According to LDA, 10H-ZnS [P6₃mc] ((0001)-plane biaxial strain: -0.8%) has an E_strain of 1.300 meV/atom and an average of the two in-plane principal stresses (tension taken as positive) of -1.404 GPa. According to PBEsol, ScInS₂ [R3̄m] ((0001)-plane biaxial strain: -1.5%) has an E_strain of 3.640 meV/atom and an average of the two in-plane principal stresses (tension taken as positive) of -1.725 GPa. At the r2SCAN level, BaCdOPo [P6₃mc] ((101̄0)-plane biaxial strain: +2.25%) shows an E_strain of 5.266 meV/atom and an average of the two in-plane principal stresses (tension taken as positive) of 1.220 GPa. According to PBEsol, Sc₃AlN₄ [Pm3̄m] ([001] axis strained uniaxially by -2.25%) has an E_strain of 6.944 meV/atom and a uniaxial normal stress (compression negative) of -9.493 GPa. At the rVV10 level, 4H-SnS₂ (+1.8% [0001]/[11̄00] shear strain) shows an E_strain of 0.242 meV/atom and a stress in shear of 0.179 GPa. According to PBEsol, Ba3Sn2O7 [Cmmm] (+2% biaxial strain in the (001) plane, other dimensions held) has an E_strain of 5.889 meV/atom and an average of the two in-plane principal stresses (tension taken as positive) of 2.786 GPa. At the r2SCAN+rVV10 level, 2H-WSe₂ (biaxially strained by +4.5% in the (0001) plane, cell otherwise fixed) shows an E_strain of 58.77 meV/atom and an average of the two in-plane principal stresses (tension taken as positive) of 9.285 GPa. According to GFN1-xTB (tight binding), 2H-GaP ((112̄0)-plane biaxial strain: -0.75%) has an E_strain of 1.133 meV/atom and an average of the two in-plane principal stresses (tension taken as positive) of -1.085 GPa. At the r2SCAN level, Pb₃Sn₃SeS₅ [Cm] ((100)-plane biaxial strain: -1.5%) shows an E_strain of 2.138 meV/atom and an average of the two in-plane principal stresses (tension taken as positive) of -0.865 GPa. According to r2SCAN, Cs₂OsO₂F₄ [C2/m] ([001] axis strained uniaxially by -1.2%) has an E_strain of 0.200 meV/atom and a uniaxial normal stress (compression negative) of -0.290 GPa. At the MACE-MPA-0 (machine-learned potential) level, Cu₂CdGeSeTe₃ [Cm] ((001)-plane biaxial strain: -0.75%) shows an E_strain of 0.506 meV/atom and an average of the two in-plane principal stresses (tension taken as positive) of -0.380 GPa. At the WC level, KRbIn2As2O [Cm] (+0.75% shear strain between [010] and [100]) shows an E_strain of 0.090 meV/atom and a stress in shear of 0.143 GPa. At the r2SCAN+D3(BJ) level, TlSiS₃ [P3̄1m] ((0001)-plane biaxial strain: +0.5%) shows an E_strain of 0.468 meV/atom and an average of the two in-plane principal stresses (tension taken as positive) of 0.656 GPa. According to r2SCAN, zincblende BeSe ((001)-plane biaxial strain: -1.5%) has an E_strain of 3.750 meV/atom and an average of the two in-plane principal stresses (tension taken as positive) of -2.313 GPa. At the PBEsol level, SrGeNb₂O₈ [C2/m] ((001)-plane biaxial strain: -1%) shows an E_strain of 1.068 meV/atom and an average of the two in-plane principal stresses (tension taken as positive) of -1.135 GPa. At the MEAM (force field) level, rock-salt TiC [Fm-3m] (+1.5% uniaxial strain along [110]) shows an E_strain of 2.606 meV/atom and a uniaxial normal stress (compression negative) of 5.081 GPa.